Calculated properties

Within r2SCAN+rVV10, Ga5B2N5P2 in #160 (remark: doubtful: the result may have an error that comes from the set-up or the analysis) is found to have a mean distance from the Ga site to its first shell of neighbours of 2.145 Å.
Within rev-vdW-DF2, Bi4Ga4Se8TeS3 in #6 is found to have a mean distance from the Ga site to its first shell of neighbours of 2.922 Å.